First-principles data

In-doped tetragonal (P42/nmc) HfO2 with In on 6.25% of cation sites and compensating vacancies on 1.56% of O sites, zero stress, one Hf30In2O63 special quasirandom structure (SQS)
functional: r2SCAN
remark: not checked against measurements; the tetragonal cell is distorted, and is tetragonal only on average
shortest pseudocubic lattice parameter: 5.069 Å
intermediate axis length of the pseudocubic unit cell: 5.093 Å
largest of the three pseudocubic cell lengths: 5.202 Å

Lu-Ta co-doped m-Hf0.5Zr0.5O2 (P21/c), 3.12 cat% Lu and 3.12 cat% Ta, zero stress, one Hf15Zr15LuTaO64 special quasirandom structure (SQS)
functional: r2SCAN
remark: not checked against measurements
shortest pseudocubic lattice parameter: 5.135 Å
intermediate axis length of the pseudocubic unit cell: 5.203 Å
largest of the three pseudocubic cell lengths: 5.312 Å

tetragonal (P42/nmc) ZrO2 with Al on 12.5% of the cation sites and compensating vacancies on 3.12% of the O sites, with the dopants filling adjacent cation planes in turn, normal to the polar phase's a axis, Zr28Al4O62 cell at its equilibrium lattice parameters
functional: PBEsol
remark: not checked against measurements
shortest pseudocubic lattice parameter: 5.044 Å
intermediate axis length of the pseudocubic unit cell: 5.061 Å
largest of the three pseudocubic cell lengths: 5.160 Å

Y-doped tetragonal (P42/nmc) ZrO2 with Y on 6.25% of cation sites and compensating vacancies on 1.56% of O sites, epitaxial constraint: polar phase (111), biaxial strain -1%, orientation of lowest energy for this phase, 1 SQS, Zr30Y2O63
functional: r2SCAN
remark: not checked against measurements
shortest pseudocubic lattice parameter: 5.093 Å
intermediate axis length of the pseudocubic unit cell: 5.103 Å
largest of the three pseudocubic cell lengths: 5.211 Å